Computed values

Formula; Space group; System; Functional; Result
As₄B₃In; No. 8; -; PBEsol; average volume per atom 21.9 Å^3/atom
Ga₃NiZr₂; No. 166; on the lattice of Zr2AuGa3; mBEEF; calculated VBM–CBM gap 0.00 eV
CdGeTe₂; No. 123; -; TASK; calculated VBM–CBM gap 0.00 eV
Au₆BiIn₅; No. 155; +1.5% uniaxial strain along [1-100]; HSE06; calculated VBM–CBM gap 0.00 eV
CuIrSc₂; No. 225; -; optB86b-vdW; compression modulus 134 GPa
CoNi₄; No. 71; -; PBEsol; "density of states within about 0.2 eV of the Fermi energy 1.314 states/eV per atom; DOS spin polarization near E_F -75.50 %; largest on-site spin moment 1.704 μB"
AlAs₃GaIn₄N₃; No. 8; at 5 GPa; r²SCAN; "first-shell N bond distance (max.) 2.311 Å; change in cell volume -5.035 %"
Sc₂Se₂Te; No. 71; -; PBEsol; compression modulus 45 GPa